| compound | system | functional | remark | mean length of the stretching bonds [Å] | Cartesian force constant between the bond's two atoms (along the bond) [eV/Å²] |
|---|---|---|---|---|---|
| α-cristobalite SiO2(101) with 4.9 single silanols per nm² | band of the symmetric Si-Cl stretch of Cl bonded to Si (one mode per cell) at the reacting site after the step O-H* + Si(nPr)Cl3 → O-SiCl3* + C3H8, 1.6 nm² cell | r2SCAN+rVV10 | the product may have lower forms | 2.025 | 15.8 |